DFT results

* TaNb3P4 (space group Pmm2): MACE-MPA-0 (machine-learned potential) ΔH_f -0.95 eV/atom